First-principles data

one Rh atom on suspended graphene with a hexa-vacancy comprising one hexagonal ring, where it lands
functional: r2SCAN+rVV10
remark: this method missed its lab check
absolute out-of-plane displacement from the sheet mid-plane: 0.00 Å

Au adatom on free-standing 1H-TaS2 monolayer with a Ta monovacancy, where it lands
functional: rev-vdW-DF2
remark: the same calculation in r2SCAN+rVV10 missed its lab check
absolute out-of-plane displacement from the sheet mid-plane: 1.91 Å

single Ti atom on freestanding pristine monolayer WSe2 in the 1H phase, at its deepest site
functional: r2SCAN+rVV10
remark: a lower state that displaces an atom of the sheet isn't counted
absolute out-of-plane displacement from the sheet mid-plane: 0.00 Å
QTAIM charge of Ti: 1.39 e
Hirshfeld spin moment of Ti: 0.00 μ_B
net spin moment: 0 μ_B
d_min(Ti–Se): 2.39 Å
d_min(Ti–W): 2.40 Å

single Sn atom on freestanding pristine monolayer WSe2 in the 1H phase, at the transition state for passing through
functional: r2SCAN+rVV10
absolute out-of-plane displacement from the sheet mid-plane: 0.87 Å
QTAIM charge of Sn: 0.71 e
Hirshfeld spin moment of Sn: 0.00 μ_B
net spin moment: 0 μ_B
d_min(Sn–Se): 2.43 Å
d_min(Sn–W): 2.54 Å

single Mg adatom on suspended graphene containing a triple vacancy, where it lands
functional: r2SCAN+rVV10
remark: this method missed its lab check
absolute out-of-plane displacement from the sheet mid-plane: 0.93 Å

Hf on free-standing divacancy graphene, where it lands
functional: r2SCAN+rVV10
remark: this method missed its lab check
absolute out-of-plane displacement from the sheet mid-plane: 1.07 Å

Mo on free-standing 1L h-BN with an H-passivated single-ring hexavacancy, one H on each of its 6 edge atoms, at the transition state for passing through
functional: r2SCAN+rVV10
remark: the top is a crossing of two electronic states
absolute out-of-plane displacement from the sheet mid-plane: 0.73 Å
QTAIM charge of Mo: 0.73 e
Hirshfeld spin moment of Mo: 1.89 μ_B
net spin moment: 2 μ_B
d_min(Mo–H): 1.71 Å
d_min(Mo–B): 2.20 Å

single K atom on freestanding 1H-phase WS2 monolayer with both S atoms removed from each of two neighbouring columns, where it lands
functional: r2SCAN+rVV10
remark: this method missed its lab check
absolute out-of-plane displacement from the sheet mid-plane: 3.33 Å

Sc on free-standing divacancy graphene, where it lands
functional: r2SCAN+rVV10
remark: this method missed its lab check
absolute out-of-plane displacement from the sheet mid-plane: 1.14 Å

Co single atom on pristine GaSe monolayer, free-standing, at its deepest site
functional: r2SCAN+rVV10
absolute out-of-plane displacement from the sheet mid-plane: 0.00 Å
QTAIM charge of Co: -0.14 e
Hirshfeld spin moment of Co: 0.99 μ_B
net spin moment: 1 μ_B
d_min(Co–Ga): 2.42 Å

single Fe atom on freestanding pristine monolayer NbS2 in the 1H phase, at the transition state for passing through
functional: rev-vdW-DF2
absolute out-of-plane displacement from the sheet mid-plane: 0.58 Å
QTAIM charge of Fe: 0.41 e
Hirshfeld spin moment of Fe: 1.13 μ_B
net spin moment: 1.43 μ_B
d_min(Fe–S): 2.19 Å
d_min(Fe–Nb): 2.34 Å

one Au atom on a free-standing pristine ZrS2 monolayer with the octahedral 1T structure, at the transition state for passing through
functional: r2SCAN+rVV10
absolute out-of-plane displacement from the sheet mid-plane: 0.00 Å
QTAIM charge of Au: -0.12 e
Hirshfeld spin moment of Au: 0.01 μ_B
net spin moment: 1 μ_B
d_min(Au–S): 2.35 Å
d_min(Au–Zr): 2.65 Å

Al single atom on pristine GaSe monolayer, free-standing, where it lands
functional: r2SCAN+rVV10
remark: this method missed its lab check
absolute out-of-plane displacement from the sheet mid-plane: 4.32 Å

single Ti atom on freestanding 1H-phase WS2 monolayer with two S vacancies on opposite faces at nearest sites, at the transition state for passing through
functional: r2SCAN+rVV10
absolute out-of-plane displacement from the sheet mid-plane: 0.00 Å
QTAIM charge of Ti: 1.14 e
Hirshfeld spin moment of Ti: 0.00 μ_B
net spin moment: 0 μ_B
d_min(Ti–W): 2.33 Å
d_min(Ti–S): 2.62 Å

free-standing monolayer 1H-MoS2 with a 21.8°, Mo-Mo-bonded 5-7 tilt boundary and one adsorbed Cu atom, at its deepest site
functional: r2SCAN+rVV10
absolute out-of-plane displacement from the sheet mid-plane: 1.39 Å
QTAIM charge of Cu: 0.25 e
Hirshfeld spin moment of Cu: 0.00 μ_B
net spin moment: 1 μ_B
d_min(Cu–S): 2.21 Å
d_min(Cu–Mo): 2.57 Å

one Ne atom on free-standing monolayer h-BN with a divacancy, in its well within the opening
functional: r2SCAN+rVV10
distance from the centre plane of the sheet: 2.77 Å
lateral separation from the defect centre: 0.19 Å
QTAIM charge of Ne: -0.01 e
closest Ne···B contact distance between guest and sheet: 3.30 Å
closest Ne···N contact distance between guest and sheet: 3.22 Å
pore widening, taken as the average in-plane shift of the nearest atoms away from the guest: 0.00 Å